rev-vdW-DF2 gives the splitting of surface-bound SiH₃N(CH₃)₂ into adsorbed SiH₂N(CH₃)₂ and one hydrogen adatom on the silicon-terminated (112) face of tetragonal MoSi₂ precovered with 12.1 oxygen atoms per square nanometer (1.24 nm² surface supercell) (remark: the layer has a lower arrangement that the search missed; the surface itself rearranges; may include a further rebuilding of the surface) a silicon-hydrogen distance in the activated complex (bond being broken) of 1.88 Å, a magnitude of the TS imaginary frequency with the slab atoms held fixed of 169 cm-1, a net adsorbate charge at the transition state from Bader analysis of 0.01 e and a ΔZPE‡ (forward) of -0.08 eV.
rev-vdW-DF2 gives SiH₂I* → SiHI* + H* on the Si/Ti-terminated C54-TiSi₂(131) surface (lattice parameters a < b < c) (remark: the barrier may be too low, as DFT didn't follow the whole path) a silicon-hydrogen distance in the activated complex (bond being broken) of 2.05 Å, a magnitude of the TS imaginary frequency with the slab atoms held fixed of 394 cm-1, a net adsorbate charge at the transition state from Bader analysis of -0.81 e and a ΔZPE‡ (forward) of -0.08 eV.